Relaxed structures from a DFT study of these cases:
- Ir in place of one Si atom in the top plane of the Co/Si-terminated CoSi(100) surface
- Ir in place of one Si atom 0.6 Å below the Co/Si-terminated CoSi(100) surface
- Ir in place of one Si atom 3.0 Å below the Co/Si-terminated CoSi(100) surface
- Ir in place of one Si atom 4.4 Å below the Co/Si-terminated CoSi(100) surface

They can include metastable forms, forms that only their symmetry keeps from distorting, and reference structures, such as a clean host or a free molecule. Many lattices were held, and may come from another functional. Learned potentials proposed many of the starting structures, and made any amorphous part.

A slab (40 Co, 1 Ir and 39 Si atoms), relaxed in rev-vdW-DF2 with the first 24 atoms held:
80
Lattice="8.833 0 0 0 8.833 0 0 0 23.3" pbc="T T F"
Co 3.776 1.568 5.5
Co 8.193 1.568 5.5
Co 3.776 5.985 5.5
Co 8.193 5.985 5.5
Si 2.903 3.722 5.555
Si 7.319 3.722 5.555
Si 2.903 8.139 5.555
Si 7.319 8.139 5.555
Si 1.514 1.514 6.374
Si 5.93 1.514 6.374
Co 0.64 3.776 6.428
Co 5.056 3.776 6.428
Si 1.514 5.93 6.374
Si 5.93 5.93 6.374
Co 0.64 8.193 6.428
Co 5.056 8.193 6.428
Co 2.848 2.848 7.708
Co 7.265 2.848 7.708
Co 2.848 7.265 7.708
Co 7.265 7.265 7.708
Si 3.722 0.695 7.763
Si 8.139 0.695 7.763
Si 3.722 5.111 7.763
Si 8.139 5.111 7.763
Co 1.576 0.631 8.635
Co 5.992 0.634 8.632
Si 0.688 2.893 8.566
Si 5.104 2.893 8.565
Co 1.574 5.046 8.631
Co 5.993 5.049 8.633
Si 0.688 7.308 8.564
Si 5.104 7.308 8.564
Co 3.777 1.553 9.925
Co 8.193 1.556 9.921
Co 3.775 5.968 9.923
Co 8.197 5.973 9.924
Si 2.9 3.709 9.974
Si 7.322 3.71 9.972
Si 2.903 8.121 9.968
Si 7.32 8.125 9.97
Si 1.51 1.508 10.787
Si 5.929 1.507 10.786
Co 0.638 3.754 10.845
Co 5.06 3.765 10.826
Si 1.516 5.913 10.785
Si 5.928 5.922 10.785
Co 0.642 8.178 10.84
Co 5.061 8.17 10.821
Co 2.845 2.836 12.121
Co 7.263 2.842 12.127
Co 2.837 7.257 12.124
Co 7.25 7.254 12.124
Si 3.724 0.657 12.177
Si 8.127 0.681 12.181
Si 3.721 5.088 12.202
Si 8.134 5.08 12.195
Co 1.538 0.628 12.999
Co 5.996 0.639 13.008
Si 0.729 2.865 13.049
Si 5.122 2.913 12.987
Co 1.573 5.052 13.009
Co 5.975 5.076 13.018
Si 0.679 7.28 12.979
Si 5.089 7.313 13
Co 8.151 1.535 14.335
Co 3.832 1.565 14.266
Co 3.692 5.99 14.332
Co 8.13 5.97 14.313
Si 7.295 3.734 14.511
Si 7.264 8.118 14.541
Si 2.884 3.74 14.597
Si 2.858 8.171 14.582
Co 0.631 3.788 15.119
Co 5.107 3.785 15.125
Co 0.618 8.215 15.066
Co 5.076 8.208 15.107
Si 5.942 1.577 15.17
Si 1.444 6.006 15.163
Si 5.859 6.006 15.181
Ir 1.648 1.599 15.311

A slab (40 Co, 1 Ir and 39 Si atoms), relaxed in rev-vdW-DF2 with the first 24 atoms held:
80
Lattice="8.833 0 0 0 8.833 0 0 0 23.3" pbc="T T F"
Co 3.776 1.568 5.5
Co 8.193 1.568 5.5
Co 3.776 5.985 5.5
Co 8.193 5.985 5.5
Si 2.903 3.722 5.555
Si 7.319 3.722 5.555
Si 2.903 8.139 5.555
Si 7.319 8.139 5.555
Si 1.514 1.514 6.374
Si 5.93 1.514 6.374
Co 0.64 3.776 6.428
Co 5.056 3.776 6.428
Si 1.514 5.93 6.374
Si 5.93 5.93 6.374
Co 0.64 8.193 6.428
Co 5.056 8.193 6.428
Co 2.848 2.848 7.708
Co 7.265 2.848 7.708
Co 2.848 7.265 7.708
Co 7.265 7.265 7.708
Si 3.722 0.695 7.763
Si 8.139 0.695 7.763
Si 3.722 5.111 7.763
Si 8.139 5.111 7.763
Co 1.578 0.633 8.634
Co 5.991 0.633 8.635
Si 0.688 2.892 8.564
Si 5.105 2.893 8.567
Co 1.576 5.049 8.631
Co 5.989 5.046 8.635
Si 0.688 7.311 8.562
Si 5.104 7.307 8.566
Co 3.787 1.556 9.926
Co 8.194 1.556 9.922
Co 3.783 5.968 9.927
Co 8.188 5.972 9.91
Si 2.907 3.714 9.968
Si 7.317 3.707 9.977
Si 2.909 8.126 9.974
Si 7.321 8.127 9.968
Si 1.514 1.501 10.79
Si 5.932 1.5 10.795
Co 0.638 3.745 10.826
Co 5.059 3.765 10.847
Si 1.508 5.934 10.772
Si 5.933 5.917 10.792
Co 0.645 8.183 10.822
Co 5.063 8.172 10.832
Co 2.857 2.828 12.093
Co 7.256 2.828 12.134
Co 2.868 7.257 12.121
Co 7.265 7.263 12.117
Si 3.75 0.662 12.214
Si 8.152 0.671 12.191
Si 3.718 5.071 12.233
Si 8.134 5.098 12.169
Co 1.5 5.117 12.933
Co 1.606 0.632 13.021
Co 6.003 0.64 13.028
Si 0.724 2.896 13.017
Si 5.09 2.88 13.027
Co 6.014 5.041 13.021
Si 0.704 7.315 12.986
Si 5.136 7.298 13.002
Co 8.188 1.531 14.306
Co 3.81 5.974 14.334
Co 8.18 5.981 14.307
Co 3.807 1.468 14.388
Ir 2.838 3.699 14.53
Si 7.297 3.702 14.513
Si 7.361 8.135 14.539
Si 2.937 8.117 14.568
Co 5.135 3.764 15.142
Si 1.535 5.934 15.149
Co 0.739 8.162 15.119
Co 5.156 8.163 15.12
Si 5.975 1.533 15.217
Si 1.515 1.558 15.212
Co 0.571 3.761 15.154
Si 5.983 5.996 15.191

A slab (40 Co, 1 Ir and 39 Si atoms), relaxed in rev-vdW-DF2 with the first 24 atoms held:
80
Lattice="8.833 0 0 0 8.833 0 0 0 23.3" pbc="T T F"
Co 3.776 1.568 5.5
Co 8.193 1.568 5.5
Co 3.776 5.985 5.5
Co 8.193 5.985 5.5
Si 2.903 3.722 5.555
Si 7.319 3.722 5.555
Si 2.903 8.139 5.555
Si 7.319 8.139 5.555
Si 1.514 1.514 6.374
Si 5.93 1.514 6.374
Co 0.64 3.776 6.428
Co 5.056 3.776 6.428
Si 1.514 5.93 6.374
Si 5.93 5.93 6.374
Co 0.64 8.193 6.428
Co 5.056 8.193 6.428
Co 2.848 2.848 7.708
Co 7.265 2.848 7.708
Co 2.848 7.265 7.708
Co 7.265 7.265 7.708
Si 3.722 0.695 7.763
Si 8.139 0.695 7.763
Si 3.722 5.111 7.763
Si 8.139 5.111 7.763
Si 5.107 7.296 8.549
Co 6.004 0.654 8.625
Si 0.688 2.891 8.579
Si 5.12 2.904 8.562
Co 1.568 5.049 8.625
Co 5.992 5.036 8.627
Si 0.694 7.319 8.576
Co 1.583 0.626 8.658
Co 3.768 1.618 9.826
Co 8.209 1.568 9.939
Co 3.741 5.968 9.915
Co 8.185 5.968 9.915
Si 2.863 3.723 10.007
Si 7.296 3.699 9.984
Si 7.333 8.129 9.962
Si 2.928 8.178 10.076
Co 5.159 8.086 10.7
Si 5.83 1.472 10.842
Si 1.476 5.922 10.774
Si 5.916 5.916 10.774
Si 1.578 1.517 10.855
Co 0.617 3.777 10.861
Co 5.011 3.773 10.854
Co 0.624 8.204 10.86
Co 7.183 2.87 12.129
Co 7.222 7.268 12.142
Ir 3.707 0.663 12.216
Si 8.124 0.731 12.194
Si 3.684 5.102 12.229
Si 8.081 5.119 12.199
Co 2.72 7.166 12.151
Co 2.745 2.984 12.273
Si 5.002 2.841 13.018
Co 5.926 5.092 13.018
Si 0.614 7.364 13.038
Si 5.028 7.439 12.956
Co 6.091 0.691 13.091
Co 1.39 0.785 13.101
Si 0.58 2.975 13.062
Co 1.492 5.113 13.072
Co 8.071 6.032 14.325
Co 3.665 6.059 14.317
Co 8.049 1.653 14.379
Si 2.84 8.249 14.428
Co 3.546 1.693 14.525
Si 7.211 3.806 14.564
Si 7.257 8.191 14.575
Si 2.778 3.859 14.66
Co 5 3.857 15.101
Si 5.818 6.085 15.137
Co 5.022 8.29 15.096
Si 5.791 1.672 15.211
Co 0.559 3.877 15.177
Si 1.408 6.077 15.21
Co 0.619 8.265 15.153
Si 1.33 1.684 15.28

A slab (40 Co, 1 Ir and 39 Si atoms), relaxed in rev-vdW-DF2 with the first 24 atoms held:
80
Lattice="8.833 0 0 0 8.833 0 0 0 23.3" pbc="T T F"
Co 3.776 1.568 5.5
Co 8.193 1.568 5.5
Co 3.776 5.985 5.5
Co 8.193 5.985 5.5
Si 2.903 3.722 5.555
Si 7.319 3.722 5.555
Si 2.903 8.139 5.555
Si 7.319 8.139 5.555
Si 1.514 1.514 6.374
Si 5.93 1.514 6.374
Co 0.64 3.776 6.428
Co 5.056 3.776 6.428
Si 1.514 5.93 6.374
Si 5.93 5.93 6.374
Co 0.64 8.193 6.428
Co 5.056 8.193 6.428
Co 2.848 2.848 7.708
Co 7.265 2.848 7.708
Co 2.848 7.265 7.708
Co 7.265 7.265 7.708
Si 3.722 0.695 7.763
Si 8.139 0.695 7.763
Si 3.722 5.111 7.763
Si 8.139 5.111 7.763
Co 5.952 0.605 8.524
Si 5.111 7.289 8.549
Co 1.576 0.619 8.623
Si 0.705 2.939 8.564
Si 5.131 2.864 8.65
Co 6.016 5.035 8.65
Co 1.573 5.083 8.64
Si 0.673 7.324 8.575
Co 3.663 1.537 9.899
Co 8.33 1.583 9.873
Co 3.766 5.994 9.905
Co 8.187 6.024 9.937
Si 2.895 3.738 9.973
Si 2.88 8.129 9.985
Si 7.288 8.238 10.012
Si 7.294 3.653 10.056
Si 1.543 1.536 10.818
Co 0.664 3.816 10.845
Si 1.513 5.967 10.809
Si 5.961 5.971 10.796
Co 5.038 8.092 10.787
Ir 5.991 1.59 10.854
Co 5.004 3.923 10.861
Co 0.633 8.222 10.872
Co 2.878 2.887 12.145
Co 2.867 7.3 12.148
Si 3.845 0.736 12.163
Si 8.099 0.781 12.196
Si 3.747 5.155 12.246
Si 8.199 5.183 12.241
Co 7.28 7.309 12.161
Co 7.427 3.038 12.339
Co 1.651 0.706 13.026
Si 5.198 2.911 12.957
Si 0.719 7.396 13.041
Si 5.127 7.356 13.037
Si 0.768 2.965 13.055
Co 1.618 5.145 13.056
Co 6.023 5.143 13.067
Co 6.047 0.624 13.199
Co 3.796 1.622 14.311
Co 8.213 1.613 14.382
Co 3.771 6.034 14.36
Co 8.195 6.062 14.375
Si 2.957 3.78 14.535
Si 7.385 3.81 14.602
Si 2.949 8.215 14.551
Si 7.372 8.212 14.644
Co 5.149 3.829 15.116
Si 1.543 1.652 15.193
Co 0.761 3.863 15.172
Si 1.527 6.083 15.207
Si 5.932 6.053 15.217
Co 5.126 8.247 15.189
Co 0.748 8.281 15.153
Si 5.936 1.654 15.254
